adsorbed CH3CH2CH2CH3 on Si-terminated tetragonal WSi2(112) was studied in rev-vdW-DF2 (remark: this method missed its lab check on binding energies), where its free energy of adsorption with harmonic vibrational contributions at 200 °C and 10 Pa equals 0.71 eV, its free energy of adsorption with harmonic vibrational contributions at 300 °C and 10 Pa equals 0.94 eV and its free energy of adsorption with harmonic vibrational contributions at 400 °C and 10 Pa equals 1.15 eV.
One triplet O2 molecule in amorphous SiO2 (at one cell's bottleneck, in a ring of 7 Si and 7 O atoms, centred 2.25 Å from the nearest atom of the undisturbed glass, closest contact O to O 2.52 Å) was studied in transition-state theory on r2SCAN+rVV10 (remark: not checked against measurements; a learned potential made the glass; the search can miss sites where the gas takes an electron or reacts; uncertain by an order of magnitude or more), where its log₁₀[P/(mol m⁻¹ s⁻¹ Pa⁻¹)] (that cell, dilute gas, 25 °C) equals -23.9, its log₁₀[P/(mol m⁻¹ s⁻¹ Pa⁻¹)] (that cell, dilute gas, 200 °C) equals -20.8, its log₁₀[P/(mol m⁻¹ s⁻¹ Pa⁻¹)] (that cell, dilute gas, 400 °C) equals -19.1 and its log₁₀[P/(mol m⁻¹ s⁻¹ Pa⁻¹)] (that cell, dilute gas, 900 °C) equals -17.3.